Calculated properties

With transition-state theory with Eckart tunneling on ωB97M-V//ωB97X-D3(BJ), we obtain for the metathesis reaction Rh(CH2CHCH2)3 + SiCl4 → Rh(CH2CHCH2)2Cl + SiCl3CH2CHCH2 in the gas phase (remark: not checked against measurements; part of the path wasn't followed, so the barrier may be higher) a log10 of the rate constant in cm³ molecule⁻¹ s⁻¹ (100 °C, high-pressure limit) of -30.8, a log10 of the rate constant in cm³ molecule⁻¹ s⁻¹ (200 °C, high-pressure limit) of -27.6, a log10 of the rate constant in cm³ molecule⁻¹ s⁻¹ (300 °C, high-pressure limit) of -25.5 and a log10 of the rate constant in cm³ molecule⁻¹ s⁻¹ (400 °C, high-pressure limit) of -24.0.

Calculations on the reaction Ru(EtCp)2 → C14H17Ru* + H* (by C-H scission; Ru(EtCp)2 = bis(ethylcyclopentadienyl)ruthenium) at a full inhibitor layer of butylphosphonic acid (bound by BuPO3H2 → PC4H10O3* + ½ H2; 5.9 per nm²) on Mo (110), bare (1.54 nm² supercell) with r2SCAN+rVV10 (remark: not checked against measurements; a surface atom is drawn up, over an unknown barrier; an inhibitor lifts off the surface, over an unknown barrier; from a constrained structure, not a true saddle; includes a rearrangement of the surface; its electronic state is in doubt; the inhibitors move aside, over an unknown barrier) yield a transition-state energy (relative to the separated reactants) of 8.93 eV, an activation barrier (from the adsorbed state) of 9.48 eV and a shift of the transition-state energy by the inhibitor (inhibited less uninhibited surface, each at its best site) of 12.02 eV.

Calculations on interstitial C in diamond cubic Si in Fd-3m (in the lowest form on its migration path) with DFT (PBEsol) (remark: the same calculation in r2SCAN missed its lab check) yield a lowest principal value of the elastic dipole (positive if it expands the crystal) (charge 0) of -5.0 eV, a middle principal value of the elastic dipole (positive if it expands the crystal) (charge 0) of 3.6 eV and a highest principal value of the elastic dipole (positive if it expands the crystal) (charge 0) of 13.4 eV.

With scalar-relativistic LDA, we obtain for an isolated N⁰–Kr⁰ atom pair (lowest-energy state found, with respect to the isolated atoms) (remark: not checked against measurements) an interaction energy (2.6 Å apart) of 0.023 eV, an interaction energy (2.8 Å apart) of -0.042 eV, an interaction energy (3 Å apart) of -0.059 eV and an interaction energy (3.25 Å apart) of -0.054 eV.

Calculations on K at the Σ5 (310)[001] symmetric tilt grain boundary in fcc Au (most stable site, one solute atom per 0.54 nm²) with DFT (r2SCAN) yield a shortest K-Au distance from the solute of 3.07 Å, a Bader charge of the K solute of 0.74 e and a Voronoi volume of the K solute of 23.6 Å³.

With rev-vdW-DF2//r2SCAN+rVV10, we obtain for the etch step (*Ge)2(*GeBr)GeBr → the surface without it + GeBr2(g) (GeBr2 leaving, with its neighbour's Br) on Ge(100)-(2×1), with one Br on each dimer atom (1.28 nm² cell) (remark: not checked against measurements; for the first to leave a perfect terrace) a reaction energy (to the adsorbed products, before desorption) of 1.97 eV.

Calculations on a vacuum-separated Hf0.5Zr0.5O2 (100) slab containing 2 cation planes and constructed from the antipolar orthorhombic structure (space group Pbca) (Miller indices referred to a 10.0 × 5.2 × 5.1 Å cell, alternating Hf and Zr planes, clean surface) with r2SCAN+rVV10 (remark: not checked against measurements) yield a spacing between cation layers 1 and 2 (counted from the surface, mean of both faces) of 2.150 Å.

Calculations on sigma-5 (210)[001] symmetric tilt grain boundary in fcc Cu with Se impurity (energetically preferred site, 0.86 nm² of boundary area per solute atom) with DFT (r2SCAN) yield a shortest Se-Cu distance from the solute of 2.29 Å, a Bader charge of the Se solute of -0.58 e and a Voronoi volume of the Se solute of 13.0 Å³.

With HSE06 on r2SCAN geometries, we obtain for an O atom (bonded to 1 In, 1 Ga and 1 Zn; 3.99 Å from the defect) at an O vacancy holding two H (charge 0; as two H on metals; the missing O was bonded to 2 In, 1 Ga and 1 Zn; nearest metals In at 2.1 Å, Zn at 2.2 Å, Ga at 2.3 Å, In at 2.6 Å and Zn at 3.0 Å) in a-InGaZnO4 (remark: such values missed their lab check; a learned potential made the glass) a quadrupole coupling C_Q of ¹⁷O of 4.50 MHz.

Calculations on the gas-phase dissociative ionization e⁻ + HfCl(OEt) → Hf(OEt)⁺ + Cl + 2 e⁻ with PBE0-D3(BJ)//ωB97X-D3(BJ) (remark: not checked against measurements; the spin-orbit correction may lower a closed shell slightly too much) yield a thermochemical threshold energy at 0 K of 11.17 eV.

With DD-PBE0 on HSE06 geometries, we obtain for interstitial C in AlN (charge +1, spin 1/2, about Cs symmetry, nucleus: N with 1 C at 1.24 Å and 2 Al at 1.91 Å, with the most spin) an isotropic ¹⁴N hyperfine coupling a of 12.9 MHz, an axial ¹⁴N hyperfine coupling b (A∥ = a + 2b) of 25.0 MHz, a quadrupole coupling eQVzz/h of ¹⁴N of 2.34 MHz and a net spin on the atom (in its Voronoi cell) of 0.465 electrons.

With optB88-vdW//PBE0-D3(BJ), we obtain for the gas-phase reaction CH2NH → CH2N + H a reaction enthalpy at 298 K of 360.0 kJ/mol.